First-principles data

Fe2O5 [I422] was studied in r2SCAN+U, where its spontaneous weak-ferromagnetic magnetisation μ_0M equals 6.2 mT.